Calculated properties

crystal, space group, system, theory, remark, result
MgIrRhAl, #216, "neutral Ir on the Rh site (Ir_Rh), 32-atom supercell", HSE, -, DOS within ~0.4 eV of EF 0.225 states/eV per atom
W2SeTe3, -, 2D sheet, optPBE-vdW, doubtful, IP 4.9 eV
Co2Pd3Ni2, #160, -, r²SCAN, -, DOS within ~0.2 eV of EF 0.963 states/eV per atom; spin polarization around the Fermi energy -71.20 %; maximum site-projected spin moment 2.180 Bohr magnetons
(010)-oriented Pb2HgS2I2 surface, #12, 8.9 Å thick film, r²SCAN, -, IP 6.0 eV
ZrReSe4, #12, "2D sheet, number of layers: 1", r²SCAN+rVV10, "doubtful: the cells may differ in a second way, such as a distortion that only some of them made, so their differences needn't come from the stated change", DOS within ~0.2 eV of EF 0.455 states/eV per atom
Ba2LiOsO6, Fm-3m, "neutral Li-on-Os antisite, 40-atom cell, from the pure elements", GGA-PBEsol, doubtful: two programs disagree under PBEsol, defect formation energy 7.4 eV
BaTl2S2, #166, "Zn dopant on a Tl site (Zn_Tl), 1/14 substitution", B1WC, -, calculated largest spacing between adjacent energy levels near the Fermi level 0.865 eV; calculated HOMO-LUMO gap 0.852 eV; total magnetization of the cell 1 Bohr magnetons; maximum site-projected spin moment 0.087 Bohr magnetons
NbPd5Zn, #123, "neutral Pd on the Zn site (Pd_Zn), 28-atom supercell", r²SCAN+rVV10, -, DOS within ~0.4 eV of EF 0.456 states/eV per atom